[rSCAN] SnPb₃S₄ in P4/mmm (remark: doubtful: the gap is so narrow that the bands may be crossed or inverted): calculated smallest direct gap = 0.097 eV
[CAM-B3LYP] PbO₂ (lead dioxide) in Pnnm (remark: doubtful): calculated smallest direct gap = 2.516 eV